Compound	Symmetry	System	Theory	Lowest q = 0 optical phonon frequency ν_opt (minus sign if imaginary) [cm^-1]
GaN (gallium(III) nitride)	-	uniaxial [11̄00] strain of +1.2%	Stillinger-Weber (force field)	171.0
ZrO2	Pca21	-	PET-OMAD-S (machine-learned potential)	114.0
CuScTe₂	No. 156	+2% uniaxial deformation along [112̄0], cell otherwise fixed	PET-OMat-S+D3(BJ) (machine-learned potential)	67.67
ordered Ge₀.₂₅Si₀.₇₅	No. 156	+1.6% uniaxial deformation along [0001], cell otherwise fixed	MACE-MPA-0 (machine-learned potential)	117.1
AgCoTbB₂	No. 119	-	PET-OMat-S (machine-learned potential)	110.2
Sb2Se2Te	R-3m	-	PET-MAD-S 1.6+D3(BJ) (machine-learned potential)	59.44
AlGaInSb₃	No. 156	-	PET-MAD-S 1.6+D3(BJ) (machine-learned potential)	34.97
Bi₂Mg₂Ca	No. 164	-	PET-OMAD-S (machine-learned potential)	57.94
tetragonal IrV	-	-0.75% (001) biaxial strain	PBEsol	182.2
Zn5SSe2Te2	R3m	-	PET-OMAD-S (machine-learned potential)	33.31
LiZnPS4	I-4	-	PBEsol	78.04
SnMgK₂O₄	No. 216	-	MACE-MPA-0 (machine-learned potential)	-168.4
SnCdS2	P4/mmm	-	PBEsol	50.90
ordered Si₀.₅Ge₀.₅	No. 166	uniaxial [112̄0] strain of -2%	PBE	75.44
hexagonal boron nitride	-	-0.75% (0001) biaxial strain	GFN1-xTB (tight binding)	18.37
Sn₂CdCa	No. 123	+2.4% (001) biaxial strain	PET-OMat-S (machine-learned potential)	36.80
GaAlO₃	No. 8	-	PBE	123.2
RuNi3Si8	C2/m	-	PET-OMat-S (machine-learned potential)	89.57
AlInAsSb	No. 25	with the lattice vectors of GaAlAsSb	PBEsol	28.50
anatase TiO2	I41/amd	-	PET-OMAD-S (machine-learned potential)	125.1
MnFe2	P-3m1	-4.5% biaxial strain in the (0001) plane, other dimensions held	LDA	181.0
WO₃ (tungsten(VI) oxide)	No. 63	-	r²SCAN	71.44
Ga₂CuInO₄	No. 187	-	r²SCAN	53.82
Mo₄NbTi	No. 10	-	PET-OMAD-S (machine-learned potential)	129.3
SiO₂ (silicon dioxide)	No. 227	uniaxial [111] strain of +1.2%	LDA	-92.24
Al₂Ga₃InSb₆	No. 156	-	MACE-MPA-0 (machine-learned potential)	26.76
NbTaAl10	R-3	-	PET-OMAD-S (machine-learned potential)	135.1
half-Heusler NiTiSi	-	-	rev-vdW-DF2	294.5
Cd2In2O5	P63/mmc	-	PBE	21.18
Pd (palladium)	No. 166	-	GFN1-xTB (tight binding)	51.67
rutile stannic oxide	-	-	PBEsol	103.4
V₅TaCN₅	No. 156	-	PET-OMAD-S (machine-learned potential)	92.22